Q: What does r2SCAN give for SrFe2OS2 (space group Pmmn, No. 59)?
A: The field gradient Vzz (Sr) is -5.26 ×10²¹ V/m², the field gradient's asymmetry (Sr) is 0.78, the quadrupole coupling size (Sr) is 38.8 MHz, the highest NQR line (Sr) is 6.14 MHz, the field gradient Vzz (Fe) is 5.80 ×10²¹ V/m² and the field gradient's asymmetry (Fe) is 0.59.

Q: What does r2SCAN give for Sr2In5Sn4 (space group C2/m)?
A: The field gradient Vzz (Sr) is -2.10 ×10²¹ V/m², the field gradient's asymmetry (Sr) is 0.45, the quadrupole coupling size (Sr) is 15.5 MHz and the highest NQR line (Sr) is 2.54 MHz.

Q: What does r2SCAN give for Fe2RhIr (space group P4/mmm, No. 123)?
A: The field gradient Vzz (Fe) is 1.64 ×10²¹ V/m², the field gradient's asymmetry (Fe) is 0.82, the field gradient Vzz (Rh) is -0.55 ×10²¹ V/m² and the field gradient's asymmetry (Rh) is 0.00.

Task: estimate the r2SCAN result for InGa6Al (space group P4/mmm, No. 123).
Answer: field gradient Vzz (In) 8.48 ×10²¹ V/m², field gradient's asymmetry (In) 0.00, quadrupole coupling size (In) 158 MHz, highest NQR line (In) 26.4 MHz, field gradient Vzz (Al) 0.35 ×10²¹ V/m² and field gradient's asymmetry (Al) 0.00

Task: estimate the r2SCAN result for CaRh2Zn3 (space group P6/mmm, No. 191).
Answer: field gradient Vzz (Rh) -7.59 ×10²¹ V/m² and field gradient's asymmetry (Rh) 0.01

Task: estimate the r2SCAN result for PdCu2 (space group C2/m, No. 12).
Answer: field gradient Vzz (Pd) 2.12 ×10²¹ V/m², field gradient's asymmetry (Pd) 0.22, quadrupole coupling size (Pd) 33.9 MHz and highest NQR line (Pd) 10.1 MHz

Task: estimate the r2SCAN result for VCuSn2 (space group P4/nmm, No. 129).
Answer: field gradient Vzz (V) 1.52 ×10²¹ V/m², field gradient's asymmetry (V) 0.29, quadrupole coupling size (V) 1.91 MHz, highest NQR line (V) 0.406 MHz, field gradient Vzz (Cu) -0.28 ×10²¹ V/m² and field gradient's asymmetry (Cu) 0.02

Task: estimate the r²SCAN+rVV10 result for BaCuCrTe3 (space group Cmcm, No. 63).
Answer: field gradient Vzz (Ba) -0.68 ×10²¹ V/m², field gradient's asymmetry (Ba) 0.18, quadrupole coupling size (Ba) 3.90 MHz, highest NQR line (Ba) 1.96 MHz, field gradient Vzz (Cu) -0.50 ×10²¹ V/m² and field gradient's asymmetry (Cu) 0.65

Task: estimate the r²SCAN+U result for NiMoO4·H2O (space group C2/c, No. 15).
Answer: field gradient Vzz (Ni) 6.38 ×10²¹ V/m², field gradient's asymmetry (Ni) 0.30, quadrupole coupling size (Ni) 25.0 MHz, highest NQR line (Ni) 12.7 MHz, field gradient Vzz (Mo) -3.12 ×10²¹ V/m² and field gradient's asymmetry (Mo) 0.98

Q: What does r2SCAN give for Co2FeS4 (space group Fd-3m, No. 227)?
A: The field gradient Vzz (S) is 0.24 ×10²¹ V/m², the field gradient's asymmetry (S) is 0.92, the quadrupole coupling size (S) is 0.404 MHz and the highest NQR line (S) is 0.229 MHz.

Q: What does r2SCAN give for CaIn2Sn2 (space group Cmcm, No. 63)?
A: The field gradient Vzz (Ca) is 0.71 ×10²¹ V/m², the field gradient's asymmetry (Ca) is 0.08, the quadrupole coupling size (Ca) is 0.698 MHz and the highest NQR line (Ca) is 0.150 MHz.

Q: What does r2SCAN give for SrPdPtGa2 (space group P4/nmm)?
A: The field gradient Vzz (Sr) is 0.69 ×10²¹ V/m², the field gradient's asymmetry (Sr) is 0.00, the quadrupole coupling size (Sr) is 5.07 MHz, the highest NQR line (Sr) is 0.845 MHz, the field gradient Vzz (Pd) is -3.25 ×10²¹ V/m² and the field gradient's asymmetry (Pd) is 0.00.